Calculations on La1 Pd1 Si2 (#63) ((001)-plane biaxial strain: +2.25%) with DFT (LDA) yield a D(E) averaged from about 0.2 eV below to about 0.2 eV above E_F of 0.449 states/eV per atom.
With DFT (LDA), we obtain for Mo3 Sb1 (#223) a D(E) averaged from about 0.2 eV below to about 0.2 eV above E_F of 0.724 states/eV per atom.
Calculations on C3 Ti1 V3 (#160) ((0001)-plane biaxial strain: +1.5%) with DFT-r2SCAN yield a D(E) averaged from about 0.2 eV below to about 0.2 eV above E_F of 0.679 states/eV per atom, an energy relative to the unstrained structure of 5.874 meV atom⁻¹ and a mean in-plane stress (negative in compression) of 5.943 GPa.
Calculations on Ag2 Cu5 (#139) with r2SCAN+rVV10 yield a D(E) averaged from about 0.2 eV below to about 0.2 eV above E_F of 0.282 states/eV per atom.
Calculations on FeB-type MnB (#62) (+1.5% uniaxial strain parallel to [010]) with DFT-PBEsol yield a D(E) averaged from about 0.2 eV below to about 0.2 eV above E_F of 0.591 states/eV per atom, a spin polarisation in the vicinity of the Fermi level of 30.08 %, a largest atomic spin magnetic moment of 1.820 Bohr magnetons, an energy relative to the unstrained structure of 2.419 meV atom⁻¹ and a tension-positive uniaxial stress of 6.564 GPa.
Calculations on Ge4 Pt3 Sr2 Zn1 (#115) with DFT-r2SCAN yield a D(E) averaged from about 0.2 eV below to about 0.2 eV above E_F of 0.388 states/eV per atom.
With DFT-r2SCAN, we obtain for Ag1 Al4 Ni2 (#160) (lattice fixed to that of Ni2CuAl4) a D(E) averaged from about 0.2 eV below to about 0.2 eV above E_F of 0.383 states/eV per atom.
Calculations on ZrPdAuIn (F-43m) (-2% biaxial strain in the (111) plane) with DFT-PBEsol yield a D(E) averaged from about 0.2 eV below to about 0.2 eV above E_F of 0.432 states/eV per atom, a ⟨v_F⟩ of 5.772 10⁵ m/s, an energy relative to the unstrained structure of 12.96 meV atom⁻¹ and a mean in-plane stress (negative in compression) of -5.457 GPa.
Calculations on Ba2 Li3 Ni1 Si2 (#156) with r2SCAN+rVV10 yield a D(E) averaged from about 0.2 eV below to about 0.2 eV above E_F of 0.403 states/eV per atom.
Calculations on Rh3 Te4 (#12) with DFT-HSE06 yield a D(E) averaged from about 0.2 eV below to about 0.2 eV above E_F of 0.277 states/eV per atom.
With DFT (LDA), we obtain for NbMo2S3Se3 (P3m1) a D(E) averaged from about 0.2 eV below to about 0.2 eV above E_F of 0.310 states/eV per atom.
With DFT-PBEsol, we obtain for In2 Mg5 Pd1 (#139) ((001)-plane biaxial strain: -0.5%) (remark: doubtful) a D(E) averaged from about 0.2 eV below to about 0.2 eV above E_F of 0.330 states/eV per atom.
With DFT-r2SCAN, we obtain for Co1 Sc5 (#12) ((001)-plane biaxial strain: -0.5%) a D(E) averaged from about 0.2 eV below to about 0.2 eV above E_F of 1.209 states/eV per atom, an energy relative to the unstrained structure of 0.559 meV atom⁻¹ and a mean in-plane stress (negative in compression) of -0.685 GPa.
Calculations on O6 Sr2 Ta1 Zr1 (#225) with DFT-HSE06 yield a D(E) averaged from about 0.2 eV below to about 0.2 eV above E_F of 0.175 states/eV per atom, a G_H of 84.68 GPa, a VRH Young's modulus of 220.1 GPa, an elastic constant C11 of 372.1 GPa, an elastic constant C12 of 88.69 GPa and an elastic constant C44 of 59.19 GPa.
With DFT-PBEsol, we obtain for PdAg2O (Cmcm) a D(E) averaged from about 0.2 eV below to about 0.2 eV above E_F of 0.250 states/eV per atom.
With DFT-r2SCAN, we obtain for Hf1 Mg1 Pt1 Zn1 (#131) a D(E) averaged from about 0.2 eV below to about 0.2 eV above E_F of 0.432 states/eV per atom.